First-principles data

- GeS [Cmcm, No. 63]: optB86b-vdW magnetization M 0.00 Bohr magnetons per atom
- CdAlAsSe [Pmn2$_{1}$, No. 31]: r²SCAN magnetization M 0.00 Bohr magnetons per atom
- Ba3MoN4 [Pbca]: r²SCAN magnetization M 0.00 Bohr magnetons per atom
- Cu$_{3}$AlSe$_{4}$ [I$\bar{4}$2m, No. 121]: r2SCAN+rVV10 magnetization M 0.00 Bohr magnetons per atom
- ThB12 [Fm-3m]: r²SCAN magnetization M 0.00 Bohr magnetons per atom
- RbMo6Se7 [R-3]: r²SCAN magnetization M 0.00 Bohr magnetons per atom
- YZrGa$_{3}$ [Cmmm, No. 65]: r²SCAN magnetization M 0.00 Bohr magnetons per atom
- CaSnSe2 [I41/amd]: r2SCAN+rVV10 magnetization M 0.00 Bohr magnetons per atom
- Hf$_{6}$GaSb$_{2}$ [P$\bar{6}$2m, No. 189]: PBEsol magnetization M 0.00 Bohr magnetons per atom
- cryolite-type Na$_{3}$CuF$_{6}$: r2SCAN+U+rVV10 (remark: the magnetic order is undecided) magnetization M 0.20 Bohr magnetons per atom
- MgHg2Cd2Te5 [I-4m2]: HSE06+D3 magnetization M 0.00 Bohr magnetons per atom
- Ti$_{4}$ZnN$_{2}$ [R$\bar{3}$m, No. 166]: r²SCAN (remark: the magnetic order is undecided) magnetization M 0.08 Bohr magnetons per atom
- NaNbS$_{6}$ [Cc, No. 9]: r²SCAN magnetization M 0.00 Bohr magnetons per atom
- Ga$_{4}$GeAs$_{2}$S [I$\bar{4}$2m, No. 121]: r2SCAN+rVV10 magnetization M 0.00 Bohr magnetons per atom
- W$_{15}$Mo$_{16}$Bi [F$\bar{4}$3m, No. 216]: r²SCAN magnetization M 0.00 Bohr magnetons per atom
- MnTaO$_{4}$ [P$\bar{1}$, No. 2]: r2SCAN+U magnetization M 0.00 Bohr magnetons per atom
- GdRhTe [Pnma, No. 62]: r²SCAN (remark: the magnetic order is undecided) magnetization M 2.34 Bohr magnetons per atom
- BaNi$_{2}$Al$_{3}$ [Cmcm, No. 63]: r²SCAN magnetization M 0.00 Bohr magnetons per atom
- Hg7Cd8OsTe8S8 [P1]: r2SCAN+rVV10 magnetization M 0.00 Bohr magnetons per atom
- Ti$_{4}$AgC$_{3}$ [P6$_{3}$/mmc, No. 194]: r²SCAN (remark: the magnetic order is undecided) magnetization M 0.03 Bohr magnetons per atom
- Bi4HgSe7 [C2/m]: r2SCAN+rVV10 magnetization M 0.00 Bohr magnetons per atom
- Dy$_{3}$InN [Pm$\bar{3}$m, No. 221]: r²SCAN (remark: 4f moments left out) magnetization M 0.00 Bohr magnetons per atom
- NdVO$_{4}$ [I4$_{1}$/amd, No. 141]: HSE06 (remark: 4f moments left out) magnetization M 0.00 Bohr magnetons per atom
- Li3Ni4Ga2 [P-3m1]: r²SCAN magnetization M 0.00 Bohr magnetons per atom
- La$_{12}$Y$_{11}$AlO$_{24}$(O$_{2}$)$_{12}$ [Cm, No. 8]: r²SCAN magnetization M 0.00 Bohr magnetons per atom
- weberite-type Gd$_{3}$NbO$_{7}$ [Cmcm, No. 63]: r²SCAN (remark: the magnetic order is undecided) magnetization M 0.00 Bohr magnetons per atom
- TaV2C [P63/mmc]: r²SCAN magnetization M 0.00 Bohr magnetons per atom
- LiInGe$_{2}$O$_{6}$ pyroxene: r²SCAN magnetization M 0.00 Bohr magnetons per atom
- ilmenite-type ZnSnO3 [R-3]: HSE06 magnetization M 0.00 Bohr magnetons per atom
- ThNiSi [I4$_{1}$md, No. 109]: r²SCAN magnetization M 0.00 Bohr magnetons per atom
- Sr$_{2}$IrO$_{4}$ [I4/mmm, No. 139]: r²SCAN (remark: the magnetic order is undecided) magnetization M 0.13 Bohr magnetons per atom [measured: Sr2IrO4 (I41/acd): saturation moment per atom 0.0071 μB (polycrystal, 5 K, weak ferromagnet, value at 70 kOe, magnetometry)]
- CuZr$_{4}$S$_{8}$ [F$\bar{4}$3m, No. 216]: r²SCAN magnetization M 0.00 Bohr magnetons per atom